{"compound": "O vacancy with 2 La in place of 2 Hf beside it near the interface of amorphous HfO2 on monolayer WS2", "system": "1.1 Å into the amorphous HfO2 from interface 1", "method": "HSE06+D3(BJ)", "remark": "one site in one model; a metastable level; a nearby site is lower; a lower state of another sort isn't counted; involves a charge at which the stack's own anions bond to each other; this method missed its lab check", "E_t − E_V (+2/+1, ML WS2) [eV]": 0.69}